Calculated properties

- amorphous HfO2 with 6.7 OH per nm², (3-aminopropyl)triethoxysilane adsorbed, 1.19 nm² cell, gas at 10 Pa: transition-state theory on r2SCAN+rVV10 (remark: not checked against measurements; one patch of a glass that a learned potential made) common logarithm of the fraction of sites occupied by the intact molecule at equilibrium at 250 °C, disregarding reactions 0.0
- rocksalt MgO, B atom occupying a Mg lattice site complexed with a Ti atom occupying a Mg lattice site (B_Mg–Ti_Mg), charge +2, C1 but nearly Cs symmetry: r²SCAN average distance between the defect B atom and 3 neighboring O atoms 1.406 Å, net spin magnetic moment 1 Bohr magnetons
- amorphous In-Ga oxide (In:Ga = 3:1), In atom (neighbours O at 2.03, 2.08, 2.11, 2.12 and 2.31 Å; nearest metal In at 3.19 Å; 2.42 Å from the defect) at an O vacancy (charge +2; the missing O was bonded to 4 In; nearest metals In at 2.4 Å, In at 2.5 Å, In at 2.6 Å, In at 3.1 Å and In at 3.2 Å): r²SCAN (remark: such values missed their lab check, which had only other elements; a learned potential made the glass; includes a lasting rearrangement of the glass) nuclear quadrupole interaction constant C_Q(¹¹⁵In) 230 MHz, electric field gradient asymmetry parameter 0.10
- amorphous In-Ga-Zn-O (In:Ga:Zn = 1:2:1), H atom (neighbours Zn at 1.78 Å (which has 4 O), Ga at 2.19 Å (5 O); nearest O at 2.11 and 2.59 Å) with the most spin in its sphere at interstitial H (charge 0; as H on metal; nearest metals Zn at 1.8 Å, Ga at 2.2 Å, In at 3.2 Å, In at 3.3 Å and Ga at 3.3 Å): HSE06 on r2SCAN geometries (remark: a learned potential made the glass; the structure isn't a minimum in HSE06; this form is never the stable one in HSE06) spin-up minus spin-down s-electron count in the atomic PAW sphere 0.269 electrons
- single adsorbed copper atom on bare (0001)-oriented theta-TaN terminated by its tantalum plane: rev-vdW-DF2 (remark: the same calculation in r2SCAN+rVV10 missed its lab check on metal adatoms) adsorption energy relative to the free atom (negative = bound) -3.752 eV
- a 3-atom Ta cluster on bare GaAs(110), lowest form found, including any reaction with the surface: PBEsol (remark: the same calculation in r2SCAN+rVV10 missed its lab check; may include a change of the surface itself; it reacts with the surface, and a lower structure may well be missing) energy gain per atom on clustering of isolated adatoms (positive if clustering is favorable) 1.40 eV, E_form per atom (vs. bulk metal) 1.52 eV, cohesive energy per atom of the adsorbed cluster, including its bonding to the surface, vs. free atoms (positive = bound) 7.41 eV
- Ge(100)-(2×1) surface made up of H–Ge–Ge–OH dimers with all OH groups on one side of the row, band of the antisymmetric C-H stretch of CH3 bonded to C (6 modes per cell) at the reacting site after the step O-H* + Hf(NEtMe)4 → O-Hf(NEtMe)3* + HNEtMe, 1.3 nm² cell: PBEsol (remark: not checked against measurements; the product may have lower forms; rough, from few k-points) total in-plane IR intensity per cell (both components added) 98 km/mol
- Ce-alloyed polar Pca2₁ HfO2 with Ce on 6.25% of cation sites, (111) film at -3% biaxial strain, one quasi-random Hf30Ce2O64 cell, uniform polarization reversal with oxygen crossing the cation planes, through Pbcm: PBEsol (remark: not checked against measurements) transition-state energy for polarization switching, relative to the initial polar state 134.6 meV per formula unit, end-point energy difference of the switching path (final minus initial) at fixed dopant arrangement 8.8 meV per formula unit, switched charge density along c divided by two (Ps) 67.3 μC/cm²
- reduced-density amorphous InGaZnO4 (ρ = 5.24 g cm⁻³), Ga atom (bonded to 4 O at 1.81 to 1.86 Å) (the lower in coupling of 2 such), defect-free, quenched sample 8: r²SCAN (remark: such values missed their lab check; a learned potential made the glass) ⁷¹Ga QCC (C_Q) -7.0 MHz, electric field gradient asymmetry parameter 0.61
- the gas-phase silylation TiCl4 + SiHCl3 → Ti(SiCl3)Cl3 + HCl: r2SCAN-D4//ωB97X-D3(BJ) (remark: not checked against measurements) molar reaction enthalpy ΔrH at T = 298 K 167.5 kJ mol⁻¹
- Pca2₁ ZrO2 with 9.38% Ni on cation sites, compensated by vacancies on 4.69% of O sites, stress-free, one quasi-random Zr29Ni3O61 cell, single domain, axis 1 the long one and 3 along the polarization as counted from fluorite: r2SCAN+rVV10 (remark: not checked against measurements) elastic constant C11 291 GPa, elastic constant C22 357 GPa, elastic constant C33 346 GPa, elastic constant C23 121 GPa, elastic constant C13 88 GPa, elastic constant C12 122 GPa
- clean (001) surface of C54-type TiSi2, inhibitor layer of aniline (bound by aniline → C6H6N* + H*), 1.57 nm² cell: RPBE//r2SCAN+rVV10 (remark: r2SCAN+rVV10 missed its lab check on layers' densities and losses; the full layer is bonded otherwise than a lone molecule; the slab has a lower form) differential reaction energy per molecule between coverages of 3.8 and 4.5 nm⁻² 1.05 eV, differential reaction energy per molecule between coverages of 4.5 and 5.1 nm⁻² 1.96 eV